DFT results

We ran rev-vdW-DF2 on SiCl₄ adsorbed on a Co/Si-terminated CoSi(100) slab already carrying 1.3 iPr-amd per nm² (1.56 nm² cell, iPr-amd: N,N'-diisopropylacetamidinate) and found that its shortest bond from adsorbate Cl to surface Co is 2.41 Å and its longest Cl-Si bond length within the adsorbate is 2.07 Å.